Simulation summary

DFT-r2SCAN predicts that B4 F1 Mg2 Re1 (R-3m, rhombohedral) has a net magnetic moment of 0.0 μB/atom.
DFT-r2SCAN gives N1 Si1 Zr3 (Cmcm, orthorhombic) a density of 6.31 g/cm³, an energy above competing phases of -25 meV/atom, a cohesive energy of 6.61 eV/atom and a states at Fermi level of 0.43 per eV per atom.
DFT-r2SCAN gives the (0001) facet of O6 Pa2 Pb1 (P-31m, trigonal) an ionization energy of 6.1 eV.
DFT-HSE06 gives Au2 F8 Sr1 (I-4, tetragonal) a computed least direct gap of 4.72 eV.
DFT-r2SCAN predicts that the (0001) surface of NaBeN (P63/mmc) has a surface energy of 1.0 J/m2.
DFT-r2SCAN predicts that Cu6 O8 Pt1 (Pmmm, orthorhombic) (remark: the magnetic order is undecided) has a largest atomic moment of 0.53 μB, a magnetisation of 0.00 T, a size of the spin polarisation at Fermi level of 0.00 % and a lead of parallel spins over the best other order of -29 meV per magnetic atom.
DFT-HSE06 predicts that Ba1 O7 Te2 (P212121, orthorhombic) has a computed band gap of 3.1 eV.
DFT-r2SCAN gives CaSb6O4(PO4)4 (P-1) a volume of 14 Å³/atom.
DFT-r2SCAN gives Si5 Te2 Ti10 (Ccce, orthorhombic) a density of 5.17 g/cm³, an energy above competing phases of 46 meV/atom, a cohesive energy of 5.16 eV/atom and a states at Fermi level of 0.64 per eV per atom.
DFT-r2SCAN gives the (211) facet of O3 Sr2 Zn1 (Immm, orthorhombic) a surface energy of 1.0 J/m2.
DFT-r2SCAN gives Ca1 Ge2 Ni1 (Cmcm, orthorhombic) a shear modulus of 43 GPa and a Young's modulus of 110 GPa.
DFT-PBEsol gives the (0001) facet of Ga1 In2 Ni2 (P-3m1, trigonal) (no spin) a surface energy of 1.1 J/m2.
DFT-r2SCAN predicts that MoSeS (P-6m2) has a shear modulus of 26 GPa and a Young's modulus of 63 GPa.
r²SCAN+rVV10 predicts that Cd1 F7 Pm1 Sr1 (P-1, triclinic) has a bulk modulus of 106 GPa.
DFT-r2SCAN gives the (331) facet of Co1 Fe3 N4 (P-43m, cubic) a surface energy of 1.6 J/m2.
G0W0 with spin-orbit coupling predicts that CaY2Te4 (R-3m) has a computed band gap of 2.0 eV.
DFT-HSE06 predicts that AuSbO4 (P2/m) has a computed band gap of 3.0 eV.
r²SCANh predicts that Y7Sc4AsN12 (P3m1) has a net magnetic moment of 0.0 μB/atom.
DFT-PBEsol predicts that the (102) facet of Cu1 Hf1 (P4/nmm, tetragonal) has a work function of 4.1 eV.
DFT-HSE06 gives Lu1 O6 Sc3 (R3, rhombohedral) a computed least direct gap of 6.29 eV.
DFT-HSE06 gives Ce7 O24 Pa2 Pt2 Y2 (Immm, orthorhombic) a computed least direct gap of 2.31 eV.
DFT-r2SCAN predicts that C6 Ge2 Hf3 Sc6 (C2/m, monoclinic) has a density of 6.25 g/cm³, an energy above competing phases of 62 meV/atom, a cohesive energy of 6.52 eV/atom and a states at Fermi level of 0.23 per eV per atom.
DFT-r2SCAN predicts that Mo8 Nb4 Pd7 S16 Se8 (R3m, rhombohedral) has a net magnetic moment of 0.0 μB/atom.
r²SCAN+U predicts that Al1 Fe2 O12 V3 (Cmcm, orthorhombic) has a shear modulus of 62 GPa and a Young's modulus of 157 GPa.